Computed values

Formula	Case	Theory	Bader effective charge of hafnium in the ground state [e]	QTAIM charge of Hf in the presence of the core hole, including the hole's charge [e]
hydroxylated (001) face of monoclinic-phase HfO2 bearing 7.6 bridging OH groups per square nanometer	surface Hf atom (bonded to 6 O, and to O of the adsorbate; 1.1 Å below the adsorbate-free surface's top heavy atom) beside intact adsorbed H2O2, at a coverage of 0.95/nm²	r2SCAN on r2SCAN+rVV10 geometries	2.63	2.78